compound & symmetry & system & functional & remark & result \\
\hline
tetragonal MgPd$_{2}$Ag & P4/mmm, tetragonal & Li$_{Pd}$ center, 1-in-16 replacement & r2SCAN & doubtful: the average over energy may be far from the value at the Fermi level itself, and can even change the other way & density of states within about 0.4 eV of the Fermi level 0.275 states/eV per atom \\
trigonal TiMoAlN & P$\bar{3}$m1, trigonal & Al$_{Ti}^{0}$ center, periodic cell with 32 atoms & PBEsol & - & density of states within about 0.4 eV of the Fermi level 0.589 states/eV per atom \\
monoclinic CaAu$_{6}$Zn$_{6}$ & C2/m, monoclinic & Ag$_{Zn}$ center (site 2 of 2), 1-in-12 replacement & HSE06 & - & density of states within about 0.4 eV of the Fermi level 0.257 states/eV per atom \\
monoclinic MgSc$_{3}$Ni$_{8}$ & Cm, monoclinic & - & HSE06 & - & density of states within about 0.4 eV of the Fermi level 0.502 states/eV per atom \\
rhombohedral BaMgCu$_{2}$ & R$\bar{3}$m, rhombohedral & Ag$_{Mg}$ center, 1-in-8 replacement & r2SCAN & - & density of states within about 0.4 eV of the Fermi level 0.490 states/eV per atom \\
Hf4TaSe10 & C2/m & neutral Cu interstitial, 30-atom cell & vdW-DF & doubtful: the cells may differ in a second way, such as a distortion that only some of them made, so their differences needn't come from the stated change & density of states within about 0.4 eV of the Fermi level 0.242 states/eV per atom \\
trigonal La$_{3}$RhPt$_{2}$Sn$_{3}$ & P31m, trigonal & Pt$_{i}^{0}$ center, periodic cell with 27 atoms & optB88-vdW & - & density of states within about 0.4 eV of the Fermi level 0.448 states/eV per atom \\
tetragonal Au$_{5}$SiSb & P4/mmm, tetragonal & In$_{Au}$ center (12-fold site), 1-in-20 replacement & N12 & - & density of states within about 0.4 eV of the Fermi level 0.276 states/eV per atom \\
trigonal YNiIn & P31m, trigonal & Hf$_{Y}$ center, 1-in-9 replacement & HSE06 & - & density of states within about 0.4 eV of the Fermi level 0.507 states/eV per atom \\
hexagonal Sr$_{3}$Pt & P6$_{3}$22, hexagonal & - & vdW-DF3-opt1 & doubtful: the average over energy may be far from the value at the Fermi level itself, and can even change the other way & density of states within about 0.4 eV of the Fermi level 0.615 states/eV per atom \\
cubic ScHfRhZn & F$\bar{4}$3m, cubic & Va$_{Zn}^{0}$ center, periodic cell with 32 atoms & HSE06 & - & density of states within about 0.4 eV of the Fermi level 0.446 states/eV per atom \\
cubic Cr$_{4}$SnSe$_{8}$ & F$\bar{4}$3m, cubic & - & TM & - & density of states within about 0.4 eV of the Fermi level 0.295 states/eV per atom; spin polarisation near the Fermi level 74.52 %; largest spin moment on one atom 2.933 μB \\